{"compound": "amorphous SiO2 with 4.1 OH/nm²", "system": "reaction Ru(cymene)(chd) → Ru(cymene)* + chd (with further changes of bonds; Ru(cymene)(chd) = (1,3-cyclohexadiene)(p-cymene)ruthenium), 1.45 nm² cell", "method": "ωB97M-V//r²SCAN+rVV10", "remark": "r2SCAN+rVV10 missed its lab check on barriers; a lower path may exist; one patch of a glass that a learned potential made; other bonds change too; the products lie above the transition state; the saddle may be that of another motion; the slab has a lower form", "activation barrier relative to the adsorbed state [eV]": 2.05, "apparent activation energy relative to the separated reactants [eV]": 0.64}
{"compound": "β-gallia", "system": "substitutional carbon impurity at the oxygen site (C_O), on the O site with 3 Ga neighbours at a mean 1.91 Å, net spin 1 μB at charge +3 and 0 μB at charge +2, in a metastable form at charge +2", "method": "HSE", "remark": "it has rearranged away from the named sites; one charge is never the lowest (negative U); the host also self-traps holes; such barriers missed their lab check, and real ones can be far lower", "classical activation energy for hole capture at charge +2, from the CC diagram [eV]": 0.24, "Marcus barrier for hole capture in charge state +2 [eV]": 0.12}
{"compound": "Na adatom on Cu(100)", "method": "r²SCAN+rVV10", "remark": "this method missed its lab check on metal adatoms", "Eb of the adatom relative to the free atom (negative = bound) [eV]": -2.073}
{"compound": "Si-O bond breaking by F⁻ in the water-solvated Si(CH3)2(OH)-OSi(OH)3 cluster model of a low-dielectric-constant organosilicate", "system": "3 further explicit waters, etchant at 1 mol/L, direct path with no adduct", "method": "ωB97M-V/SMD//B3LYP-D4", "remark": "this method missed its lab check", "electronic energy of the reactant complex relative to the isolated reactants [kJ mol⁻¹]": -76.3, "electronic energy of the transition state relative to the separated reactants (Si-F forms and Si-O breaks) [kJ/mol]": 16.1, "electronic energy of the post-reaction complex with respect to the separated reactants [kJ mol⁻¹]": -40.9}
{"compound": "gaseous ZnMe2(NMe3)", "system": "name: dimethyl(trimethylamine)zinc", "method": "PBE0-D3(BJ)//ωB97X-D3(BJ)", "remark": "not checked against measurements", "ionization energy without geometry relaxation [eV]": 8.28, "adiabatic ionization energy (AIE) [eV]": 7.36}
{"compound": "Sc3P2", "space_group": "Pnma", "method": "r²SCAN+rVV10//rev-vdW-DF2", "remark": "not checked against measurements; counts from a magnetic state of an element, which rev-vdW-DF2 finds nonmagnetic", "ΔEf (from solid Sc and black phosphorus) [eV per atom]": -1.45}
{"compound": "SiMe3Cl adsorbed on bare GaN(10-10)", "system": "coverage 1.01 per nm², reacted: split into SiC2H6Cl (on Ga and N) and CH3 (on Ga), 1 Si-C bond opened", "method": "r²SCAN+rVV10", "remark": "not checked against measurements; other products may be lower", "reactive adsorption energy relative to the gas-phase molecule (negative = exothermic) [eV]": -2.75}
{"compound": "HBr adsorbed on Co(0001) precovered with 1 ML H in fcc hollows", "system": "coverage 1.19 per nm², intact", "method": "r²SCAN+rVV10", "adsorbate net charge from Bader analysis [e]": -0.02, "change in work function on adsorption (ΔΦ) [eV]": 0.33, "size of the Hirshfeld-partitioned spin moment on the adsorbed species [Bohr magnetons]": 0.00}
{"compound": "thermal atomic layer deposition of CoSi on the Co/Si-terminated (100) surface of CoSi by sequential exposure to Co(acac)2, SiHCl3 and H2", "system": "doses: 10 Pa for 2 s then 100 Pa for 10 s then 100 Pa for 10 s, with 5 s purges, acac: acetylacetonate", "method": "a mean-field microkinetic model on optB88-vdW//rev-vdW-DF2 (worse than guessing on published processes)", "remark": "this model missed its lab check; growth from the precursor alone may be false; the model has no sink for the precursor's carbon, so any that stays limits growth; some by-products' volatility is assumed; no growth of CoSi, with solid SiO2 favoured; that may be false, as this functional puts deposition too far uphill; not yet steady", "net GPC (Co, 100 °C) [atoms/nm²]": 0.018, "net GPC (Si, 100 °C) [atoms/nm²]": 0.017}
{"compound": "β-Si3N4(0001) with NH2 and NH coverages of 6.0 and 6.0 nm⁻²", "system": "etch step (*N)SiF3 + H2(g) → *NH + SiHF3(g) (H2 breaking the last Si-N back bond; once the site has reacted with 2 HF; the site also has a dative bond), 1.50 nm² cell", "method": "transition-state theory on HSE06-D3(BJ)//r²SCAN+rVV10 with a ωB97M-V cluster correction", "remark": "r2SCAN+rVV10 missed its lab check on barriers; the reference surface relaxed to a lower form", "log10 reaction rate (s⁻¹ per free site, from gas, 1 Torr, 25 °C)": -31.3, "log10 reaction rate (s⁻¹ per free site, from gas, 1 Torr, 250 °C)": -16.4, "log10 reaction rate (s⁻¹ per free site, from gas, 1 Torr, 600 °C)": -8.5}
{"compound": "polar orthorhombic (Pca21) ZrO2 with Zn on 3.12% of the cation sites and compensating vacancies on 1.56% of the O sites", "system": "stress-free, one quasi-random Zr31ZnO63 cell, uniform polarization reversal with oxygen crossing the cation planes, through Pbcm", "method": "r²SCAN", "remark": "the same calculation in r2SCAN+rVV10 missed its lab check; real films switch at far lower fields", "homogeneous-switching coercive field from the path's steepest slope, forward [MV/cm]": 14.2, "homogeneous-switching coercive field from the path's steepest slope, backward [MV/cm]": 14.2}
{"compound": "Si-terminated bare CoSi2(111) surface (outermost trilayer Si-Co-Si)", "system": "surface Si atom (bonded to 3 Co and 3 Si, and to C of the adsorbate; level with the adsorbate-free surface's top heavy atom) beside intact adsorbed CH3, coverage 0.91 per nm²", "method": "r²SCAN ΔSCF on r²SCAN+rVV10 geometries", "remark": "its lab check passed, but had no case like this", "Si 2p3/2 core-level binding energy relative to EF (calibrated against one experimental peak) [eV]": 98.95, "Si 2p3/2 relative binding energy (substrate line set to zero) [eV]": -0.44, "initial-state part of BE(Si 2p3/2) − BE(substrate Si 2p3/2) [eV]": -0.45, "screening component of the substrate-referenced silicon 2p3/2 binding-energy shift [eV]": 0.01}
{"compound": "rutile-phase TiO2 containing 2 Al in place of Ti and 1 vacant O site per 16 formula units", "system": "lowest arrangement found, (110) film clamped to the lattice of SnO2, space group P1, the ideal rutile cell's axes a ≤ b", "method": "GGA-PBEsol", "remark": "the same calculation in r2SCAN+rVV10 missed its lab check; the rutile cell can't hold a distortion that may lower it; for one orientation of the dopants; the cell is polar, so this may be a frozen ferroelectric's response; r2SCAN+rVV10 missed a lab check of how strain shifts anatase's soft mode; undoped rutile TiO2 comes out much too soft", "soft-mode frequency along the a axis [cm⁻¹]": 95, "b-axis soft-mode frequency [cm⁻¹]": 95, "soft-mode frequency along the c axis [cm⁻¹]": 58, "fraction of the a-axis ionic permittivity due to the soft mode": 0.16, "relative weight of the soft mode in the phonon part of the permittivity (E ∥ b)": 0.10, "ratio of the soft-mode dielectric strength to the ionic permittivity along c": 0.27}
{"compound": "monoclinic HfO2", "space_group": "P21/c", "system": "Si on O's site, on the 4e site with 3 Hf + 1 O neighbours at a mean 2.19 Å", "method": "G₀W₀@r²SCAN + r²SCAN relaxation energies", "remark": "a charge may not be stable; the host's gap may be too narrow; the carriers probably lie mostly on the host's atoms; not converged with the cell's size; not checked against measurements", "charge-state transition level (2-/3-) referenced to the VBM [eV]": 5.67, "charge-state transition level (3-/4-) referenced to the VBM [eV]": 5.83}
{"compound": "amorphous 5:1:6 indium-gallium-zinc oxide", "system": "Zn atom (bonded to 5 O; 2.77 Å from the defect) at interstitial H (charge +1; as a hydroxyl; nearest metals Zn at 2.4 Å, Zn at 2.4 Å, In at 2.5 Å, Zn at 2.8 Å and In at 2.9 Å)", "method": "LAK on r²SCAN geometries", "remark": "such values missed their lab check; a learned potential made the glass", "nuclear quadrupole coupling constant C_Q of ⁶⁷Zn [MHz]": 22.7}
{"compound": "wz-AlN with In on 8.33% of all cation sites, ordered into alternate cation layers along c", "system": "stress-free, Al44In4N48 cell", "method": "DFT-LDA", "static dielectric constant in the c-plane, strain-clamped": 8.39, "static relative permittivity εr along c at constant strain": 9.79}